WC run on Mg5Hg3S4Se4 (R3m), -3% biaxial strain in the (0001) plane finished: calculated Eg = 0.00 eV
DFT (PBEsol) run on NbSSe (P-6m2) finished: average DOS within approximately ±0.2 eV of the Fermi level = 0.896 states/eV per atom
HSEsol run on GeSnO3 (Amm2), 2.5 GPa finished: calculated Eg = 2.45 eV
DFT-LDA run on MoVP2Br2 (P-6m2) finished: ΔHf = -0.13 eV/atom
PBE+D3(BJ) run on InSbSe2Te (R3m) (remark: without LO-TO splitting) finished: highest Γ-point phonon frequency = 189 cm⁻¹
PET-MAD-S 1.6+D3(BJ) (machine-learned potential) run on ZrSi3O8 (Fmm2), -2% uniaxial strain along [001] finished: volume per atom = 20.2 Å3/atom
DFT (PBE) run on PbSnO2, sheet, +4% biaxial strain in its plane (remark: without LO-TO splitting) finished: highest Γ-point phonon frequency = 439 cm⁻¹
PW91 run on InGaO3 (R3c) finished: mh* (harmonic average over directions) = 1.552 m_e
DFT (PBEsol) run on Zr2MoTiSe8, atomically thin sheet finished: vacuum work function = 5.19 eV
DFT (PBE) run on Na2TaNbO6 (P4/mmm), uniaxial strain ε = -4.5% along [100] finished: calculated Eg = 1.78 eV
rev-vdW-DF2 run on Sn3CdO4 (Cm) finished: conduction-band effective mass = 0.35 m_e
DFT (PBEsol) run on Sn5Ge (F222), -1% (001) biaxial strain finished: average DOS within approximately ±0.2 eV of the Fermi level = 0.440 states/eV per atom, E_strained − E_unstrained = 1.856 meV/atom, mean biaxial stress (tension positive) = -1.089 GPa
SevenNet-l3i5+D3(BJ) (machine-learned potential) run on Cs2NiO2 (I4/mmm) finished: volume per atom = 26.4 Å3/atom
vdW-DF-cx run on TaVSn2S6TeSe (P3m1), +1.6% (0001) biaxial strain (remark: doubtful: it includes the strain energy of another functional's geometry) finished: E_strained − E_unstrained = 13.72 meV/atom
DFT (PBEsol) run on HfWTi2O8 (Imm2), -2.4% uniaxial strain along [010] finished: largest local magnetic moment (spin contribution) = 0.465 μ_B, E_strained − E_unstrained = 7.664 meV/atom, applied uniaxial stress (σ > 0 for tension) = -8.971 GPa
DFT (PBEsol) run on chalcopyrite copper gallium ditelluride (I-42d) finished: volume per atom = 26.8 Å3/atom